When a Bi_Cu center (site 2 of 2) in Cu3SbSe4 (space group I-42m) (sublattice concentration 1/24) is calculated with SG4, the near-Fermi-level density of states (DOS, window half-width ≈ 0.4 eV) is 0.398 states/eV per atom.
We ran DFT (PBEsol) on CoFePd2 (space group I4/mmm) and found that its cell volume per atom is 13 Å³/atom.
When the (110) surface of Ti3Ru2Pt (space group P4/mmm) (8.8 Å film) is calculated with DFT (PBEsol), the near-Fermi-level density of states (DOS, window half-width ≈ 0.2 eV) is 0.669 states/eV per atom.
When a Pb_Tl center in Au2Te4ThTl2 (space group C2/m) (sublattice concentration 1/8) is calculated with PET-MAD-S 1.6 (machine-learned potential), the ΔE_sub is 0.4 eV.
We ran HSEsol on a neutral Ca vacancy in Ca3TaNb3N8 (space group R-3m) (30-atom cell) and found that its near-Fermi-level density of states (DOS, window half-width ≈ 0.4 eV) is 0.182 states/eV per atom.
When Sn substituting for Sb (next to 1 Au, 2 Pt and 1 Sb) in Pt3AuSb8 (space group R-3) (1 in 16) is calculated with r2SCAN meta-GGA, the unit cell dimension a is 9.270 angstrom, the cell parameter along the c axis is 11.36 angstrom, the ⟨dNN⟩ (dopant site, 4-fold coordination) is 2.751 angstrom and the relative variation of the volume per atom is -0.274 %.
When CrGaO6V2 (space group R3) is calculated with HSE06 hybrid DFT (remark: doubtful), the computed widest band gap in the vicinity of the Fermi level is 2.539 eV.
When a Si_C center in CSY2 (space group R-3m) (sublattice concentration 1/7) is calculated with r2SCAN+D3(BJ), the ΔE_sub is 0.8 eV.
When the (1 1 0) Br6Cs2Ta surface (space group Fm-3m) (15.1-Å-thick slab) is calculated with rev-vdW-DF2 (remark: doubtful: it includes the strain energy of another functional's geometry), the surface formation energy is 0.2 J/m².
We ran DFT (PBEsol) on a neutral Cu vacancy in Ti2WCu (space group P4/mmm) (32-atom cell, from the pure elements) and found that its defect formation energy is 1.5 eV.
We ran WC on AlAs6In6Sb (space group R3m) (remark: doubtful: it includes the strain energy of another functional's geometry) and found that its formation energy from the elements is -0.2 eV per atom.
We ran HSE06 hybrid DFT on a Li_Mg center in Ba2IrMgO6 (space group Fm-3m) (sublattice concentration 1/4) (remark: not the ground state; doubtful) and found that its maximum site-projected spin moment is 1.586 μB.
We ran WC on the (0 1 0) AlAsGaSb surface (space group Pmm2) (14.6-Å-thick slab) and found that its ionization potential is 4.6 eV.
We ran BEEF-vdW on La2Ni3RuSi4 (space group P-4m2) and found that its near-Fermi-level density of states (DOS, window half-width ≈ 0.4 eV) is 0.516 states/eV per atom.
When the (11-20) AlNTaTi surface (space group P-6m2) (7.5-Å-thick slab) is calculated with r2SCAN meta-GGA, the average nearest-neighbor distance ⟨dNN⟩ is 2.219 angstrom, the separation of the film's two opposite outermost atomic planes is 6.005 angstrom and the shortest interatomic distance d_min is 1.940 angstrom.
When the (0 0 1) CdK2S4Sn surface (space group I-42m) (10.1-Å-thick slab) is calculated with HSE06 hybrid DFT, the ionization potential is 6.3 eV.